Calculated properties

compound & space group & system & functional & remark & result \\
\hline
Rh(111) surface carrying 12.1 adsorbed iodine atoms per nm², with no termination before adsorption & - & removal of one surface atom as RhI3(g), 0.75 nm² surface cell & rev-vdW-DF2//r²SCAN+rVV10 & not checked against measurements; a rebuilt layer, which a real surface needn't reach; an upper bound; r2SCAN+rVV10's magnetism here may be an artefact & removal energy (at the easiest site found, with any ligands taken from the surface) 2.70 eV \\
O vacancy with added NH near the interface of amorphous SiO2 on β-Ga2O3(-201) & - & 1.0 Å from interface 1 on the β-Ga2O3 side & HSE & one site in one model; a metastable level; the passivant doesn't stay bonded at the defect; includes a wider rearrangement of the stack; an unsure charge correction; this method missed its lab check & transition level above valence band of β-Ga2O3 (+6/+5) 1.83 eV; transition level above valence band of β-Ga2O3 (+5/+4) 3.66 eV \\
N diffusion along the coherent interface of Ir(111) with Ru(0001) & - & matched at 1:1 surface cells, rotated by 0°, Ru strained by 0.5% and 0.5% & RPBE & the same calculation in r2SCAN missed its lab check; an idealized interface & migration barrier of the interstitial N (along [-101]) 1.52 eV; migration barrier of the interstitial N (along [1-21]) 1.52 eV \\
amorphous oxide of In and Ga in the atomic ratio 2:1 & - & In atom (bonded to 6 O; to 7 O without the defect; 2.51 Å from the defect) at an O vacancy (charge +2; the missing O was bonded to 4 In; nearest metals In at 1.8 Å, In at 2.3 Å, In at 2.5 Å, In at 2.8 Å and Ga at 3.5 Å) & r²SCAN & such values missed their lab check, which had only other elements; a learned potential made the glass; includes a lasting rearrangement of the glass & quadrupole coupling C_Q of ¹¹⁵In 152 MHz; field-gradient asymmetry η 0.24 \\
4H-SiC & P63mc & P on C's site next to interstitial H, on the quasi-cubic site of C, net spin 1 μB at charge +1 and 0 μB at charge 0, in a metastable form at charge +1 & HISS & one charge is never the lowest (negative U); such values missed their lab check & emission width at 0 K (electron capture at charge +1) 0.66 eV \\
hydroxyl-covered monoclinic ZrO2(001) with a bridging OH density of 7.5 × 10¹⁴ cm⁻² & - & Zr atom (in C6H18N3Zr; bonded to 3 N, and to 3 O of the surface) of the adsorbed product of the step O-H* + Zr(NMe2)4 → O-Zr(NMe2)3* + HNMe2, 0.93 nm⁻² coverage & PBEsol ΔSCF on r²SCAN+rVV10 geometries & its lab check passed, but had no case like this; the product may have lower forms; less sure for a transition metal in a compound & core-level Zr 3d5/2 binding-energy shift (relative to the substrate's own line) -0.94 eV \\
W(CO)6 on a suspended single layer of WS2 & - & non-dissociative adsorption, θ = 0.72 nm⁻² & rev-vdW-DF2//r²SCAN+rVV10 & not checked against measurements & adsorption energy (negative if bound) -0.33 eV \\
amorphous Ga-Zn oxide (Ga:Zn = 1:1) & - & O atom (bonded to 1 Ga and 2 Zn; 3.34 Å from the defect) at an O vacancy (charge +2; the missing O was bonded to 1 Ga and 3 Zn; nearest metals Ga at 2.1 Å, Zn at 2.7 Å, Zn at 2.8 Å, Zn at 2.9 Å and Ga at 3.2 Å) & HSE06 on r²SCAN geometries & such values missed their lab check; a learned potential made the glass; includes a lasting rearrangement of the glass & quadrupole coupling C_Q of ¹⁷O 4.43 MHz \\
aqueous equilibrium [Ga(C6H4O2)2(H2O)]⁻ + C6H4O2²⁻ ⇌ [Ga(C6H4O2)3]³⁻ + H2O & - & ligand, in any protonation state: catecholate & PBE0-D3(BJ)/SMD//B3LYP-D4 with no outer waters & the same calculation in ωB97M-V/SMD missed its lab check; the method's mean absolute error on like measurements is 10.0 log units & log10 of the binding constant at 25 °C 19.0 \\
dissociation of adsorbed H2O2 into adsorbed OOH and H on CO-precovered Mo(110) (12.5 CO per nm²) & - & surface cell area 1.12 nm² & r²SCAN+rVV10//rev-vdW-DF2 & the same calculation in rev-vdW-DF2 missed its lab check on clean surfaces' barriers; the barrier may be far too high, as the path may not begin at the reactant's lowest pose; only an estimate, as no saddle converged; a reactant or product has no intact minimum & activation barrier from the adsorbed reactant 0.68 eV \\
hydroxylated monoclinic HfO2(-111), with 2.3 terminal OH and 2.3 bridging OH per nm² & - & reaction O-H* + PCl3 → O-PCl2* + HCl (first ligand exchange), 1.31 nm² cell & rev-vdW-DF2//r²SCAN+rVV10 & r2SCAN+rVV10 missed its lab check on barriers; the barrier may be largely the molecule's release from another site; the saddle covers only part of the step & activation barrier (from the adsorbed state) 0.63 eV; transition-state energy (relative to the separated reactants) -0.17 eV; overall barrier (largest rise from any state to a later one, desorption included) 0.94 eV \\
N dangling bond (backed by three Si) near the interface of Si3N4 on Si(111) & - & 5.2 Å into the amorphous Si3N4 from interface 1, total charge 0, reaction: N-H + H′2 → N-H′ + HH′ & HISS & one path at one site in one model; not checked against measurements & reaction energy (final less initial state) 0.00 eV \\
decomposition of adsorbed Co(PF3)4 to adsorbed Co(PF3)3 and adsorbed PF3 on the Co(0001) surface & - & - & harmonic transition-state theory on r²SCAN+rVV10//rev-vdW-DF2 & the same calculation in rev-vdW-DF2 missed its lab check on barriers; its magnetic state may differ from rev-vdW-DF2's & log10 of the forward rate constant in s⁻¹ (200 °C) 5.5; log10 of the forward rate constant in s⁻¹ (300 °C) 6.9; log10 of the forward rate constant in s⁻¹ (400 °C) 7.8 \\
Si-centred dangling bond with mixed Si₂Ge back-bonding in HfO2/SiO2/Si0.75Ge0.25(001) strained to Si & - & 0.4 Å into the Si0.75Ge0.25 from interface 1, the upper (001) face of Si0.75Ge0.25 against SiO2, total charge 0, reaction: Si-H + H2O → Si-OH + H2 & RPBE & one path at one site in one model; the products have a lower arrangement; not checked against measurements & energy of the final state relative to the neutral passivated site alone and H2O in the gas 0.47 eV \\
cation-codoped polar orthorhombic Hf0.5Zr0.5O2 containing La (12.5% of cation sites) and Mo (6.25% of cation sites) & - & zero stress, one Hf13Zr13La4Mo2O64 special quasirandom structure (SQS) & r²SCAN+rVV10 & not checked against measurements & mean optical permittivity 5.01 \\
In–As bond scission in In(OH)2(H2O)-AsH2, a molecular model of InAs, via acidic hydrolysis with H3O⁺ in water & - & with 6 extra water molecules treated explicitly, 1 mol L⁻¹ etchant, via hydrolysis & PBE0-D3(BJ)/SMD//B3LYP-D4 & this method missed its lab check; includes the metal's uptake of water; the metal may hold too few waters & Gibbs energy of the reactant complex relative to the separated reactants (25 °C) -49.8 kJ/mol; Gibbs energy of the first transition state relative to the separated reactants (3 H transfers, 25 °C) 34.0 kJ/mol; Gibbs energy of the intermediate relative to the separated reactants (with the bond whole and no new group other than water on the metal, 25 °C) -5.6 kJ/mol; Gibbs energy of the product complex relative to the separated reactants (25 °C) 3.2 kJ/mol \\
YCoGe2 & Cmcm & - & HSE & not checked against measurements; this method has a lower state, which isn't used & product ρλ of resistivity and mean free path (constant mean free path, along a) 11.7 ×10⁻¹⁶ Ω m²; product ρλ of resistivity and mean free path (constant mean free path, along b) 37.5 ×10⁻¹⁶ Ω m²; product ρλ of resistivity and mean free path (constant mean free path, along c) 9.34 ×10⁻¹⁶ Ω m²; product ρλ of resistivity and mean free path (constant mean free path, averaged over directions) 13.7 ×10⁻¹⁶ Ω m² \\
amorphous InGaZnO4 (cooled at 3 K/ps) & - & Ga atom (bonded to 4 O; 3.57 Å from the defect) at an O vacancy with one H 3.6 Å away (charge -1; as H on metal; the missing O was bonded to 2 In and 1 Zn; the metals nearest to the vacant site are Zn at 1.4 Å, Ga at 1.5 Å, In at 2.4 Å, Zn at 2.9 Å and Zn at 3.5 Å) & HSE06 on r²SCAN geometries & such values missed their lab check; a learned potential made the glass; metals trap two of the electrons, and in HSE06 such forms are almost never as stable as charge +1 & quadrupole coupling C_Q of ⁷¹Ga -29.9 MHz \\
theta-Al2O3 & - & silicon–magnesium complex (Si_Al–Mg_Al), charge +1, spin 1/2, on the Al site with 4 O at a mean 1.77 Å and the Al site with 6 O at a mean 1.93 Å, about C1 symmetry, nucleus: Mg with 6 O at 1.98 to 2.12 Å, part of the defect, 2.12 Å from the atom with the most spin & r²SCAN on HSE06 geometries & HSE06, which gave the structure, may spread the hole too far & quadrupole coupling eQVzz/h of ²⁵Mg 4.73 MHz; net spin on the atom (in its Voronoi cell) -0.003 electrons \\
intermediate in the aqueous cleavage of the Si-Si bond of SiF3-SiH2BH3⁻ (a cluster model of boron-doped silicon) by F⁻ & - & 3 further explicit waters, etchant at 1 mol/L, associative path; at this point: adduct & ωB97M-V/SMD//B3LYP-D4 & continuum solvation is poor at so high a charge & Si-Si Wiberg bond order (bond to the leaving group) 0.91; intrinsic atomic orbital charge on the central Si 1.63 e; intrinsic atomic orbital charge on the leaving Si 0.23 e \\
Hf(CH3)I3 + Al(CH3)3 → Hf(CH3)2I2 + Al(CH3)2I (gas-phase ligand exchange) & - & - & collision-limit rate theory on CCSD(T)//ωB97X-D3(BJ) & not checked against measurements; no saddle was found, and the real rate may be far lower & log10 of an upper bound on the rate constant in cm³ molecule⁻¹ s⁻¹ (100 °C, high-pressure limit) -11.9; log10 of an upper bound on the rate constant in cm³ molecule⁻¹ s⁻¹ (200 °C, high-pressure limit) -11.1; log10 of an upper bound on the rate constant in cm³ molecule⁻¹ s⁻¹ (300 °C, high-pressure limit) -10.6; log10 of an upper bound on the rate constant in cm³ molecule⁻¹ s⁻¹ (400 °C, high-pressure limit) -10.3 \\
zinc-blende GeSi & F-43m & Sr on Si's site, ordered model, neutral, Sr relaxed off the site, like an interstitial beside a vacancy, 1e20 defects/cm³ & r²SCAN + T-matrix and Boltzmann transport & this method missed its lab check; rough, as its electronic state depends on the k-points; the real, disordered material conducts heat much less well; rough, as an atom is too loosely held to be harmonic; sensitive to a small gap between the defect's levels & mean phonon-defect scattering rate (0.5 THz) 0.13 ns⁻¹; mean phonon-defect scattering rate (1 THz) 100 ns⁻¹; mean phonon-defect scattering rate (1.5 THz) 110 ns⁻¹; mean phonon-defect scattering rate (2 THz) 98 ns⁻¹; mean phonon-defect scattering rate (3 THz) 140 ns⁻¹; mean phonon-defect scattering rate (4 THz) 120 ns⁻¹ \\
hafnium silicide HfSi2 & Cmcm & free-standing wire, 1.48 nm across and running along [100],, 39-atom Hf13Si26 repeat unit, axial transport at 300 K & PBEsol on rescaled r²SCAN geometries & not checked against measurements; partly reconstructed from the ideal cut; very sensitive to the Fermi level & ballistic conductance 3.82 G₀; ballistic conductance per cross-sectional area 0.174 ×10¹⁵ S/m²; ratio to the bulk's ballistic conductance per area 0.463; ratio to the bulk's conductivity (at the same constant relaxation time) 0.201 \\
3C-SiC:Be (F-43m, [Be] = 3.0×10²¹ cm⁻³, 6.25% of Si sites) & - & regular array of uncharged dopant atoms, r2SCAN-optimized cell of the undoped host, site point group -43m, spin-orbit effects omitted & TASK on r²SCAN geometries & not checked against measurements; another form is close in energy, and other methods may prefer it & Fermi level below the valence band edge (undoped host with as many holes in jellium) 0.448 eV \\
dissociation of adsorbed CH3CH2OH into adsorbed CH2CH2OH and H on PF3-precovered Ir(111) (2.9 PF3 per nm²) & - & surface cell area 1.03 nm² & harmonic transition-state theory on rev-vdW-DF2 & this method missed its lab check on clean surfaces' barriers & log10 of the forward rate constant in s⁻¹ (200 °C) 6.1; log10 of the forward rate constant in s⁻¹ (300 °C) 7.1; log10 of the forward rate constant in s⁻¹ (400 °C) 7.8; log10 of the backward rate constant in s⁻¹ (300 °C, per site at unit coverages) 6.3 \\
Sn–O bond cleavage in Sn(OH)3-OSn(OH)3 (a cluster model of SnO2) by HF2⁻ in aqueous solution & - & pathway with the entering group first bound to the metal, at 1 M etchant with 4 more explicit waters & ωB97M-V/SMD//B3LYP-D4 & this method missed its lab check; the change with temperature is unreliable; the metal has fewer neighbors than in many solids, so may react far more easily than its film; the metal may hold too few waters; ωB97M-V's barriers on metals are below measured ones; forms with a further bridge, which can be much lower, were left out & Gibbs energy barrier at 80 °C (largest rise from the reactants or any minimum reached first) 52.1 kJ/mol; log10 of the Eyring rate per bond in s⁻¹ (80 °C, 1 mol/L of etchant) 5.2 \\
SiH2(NHtBu)2 adsorbed on bare bixbyite Y2O3(111) & - & coverage 0.52 per nm², intact & HSE06-D3//r²SCAN+rVV10 & not checked against measurements & adsorption energy (negative if bound) -2.66 eV \\
bilayer of H-WSeTe (Se-W-Te from the bottom) on H-WSeTe (Te-W-Se from the bottom) midway between AbA BaB and AbA CbC stacking & - & atomic planes listed from the bottom, A/B/C for anions and a/b/c for cations & r²SCAN+rVV10 & not checked against measurements & energy relative to AbA BaB stacking 21.64 meV per unit cell; interlayer spacing between the facing atomic planes 3.334 Å \\
third transition state in the aqueous cleavage of the Si-Sb bond of Si(OH)3-SbH2 (a cluster model of antimony-doped silicon) by HF & - & 3 further explicit waters, etchant at 1 mol/L, associative path; at this point: H transfer & ωB97M-V/SMD//B3LYP-D4 & - & intrinsic atomic orbital charge on the central Si 2.01 e; intrinsic atomic orbital charge on the leaving Sb -0.31 e \\
bixbyite In2O3 & Ia-3 & carbon substitutional on oxygen (C_O), total magnetic moment 1 μB for q = +3 and 0 μB for q = +2 & HSE & it has rearranged away from the named sites; a lower state was found; one charge is never the lowest (negative U); the host also self-traps holes; such barriers missed their lab check, and real ones can be far lower & classical capture barrier from the configuration-coordinate curves (hole capture at charge +2) 0.16 eV \\
CH3CH2O adsorbed on Ru(0001) precovered with 2,4-dimethylpentadienyl at 1.3 per nm² & - & 1.59 nm² cell, dmpd: 2,4-dimethylpentadienyl & rev-vdW-DF2 & - & shortest bond from adsorbate O to surface Ru 2.15 Å; longest C-H bond length within the adsorbate 1.11 Å; C-C bond length within the adsorbate 1.51 Å; C-O bond length within the adsorbate 1.44 Å \\
tungsten silicide WSi2 & I4/mmm & vacancy-mediated osmium diffusion, W-site substitutional–vacancy pair, vacancy also on the W site & optB86b-vdW on r²SCAN geometries & not checked against measurements; an upper bound; activation energies built on it missed their lab check & migration barrier (within the (001) plane) 6.50 eV; upper bound on the migration barrier (in all three dimensions) 8.33 eV; top of the highest hop in which the guest moves (above the lowest guest-vacancy pair) 5.24 eV \\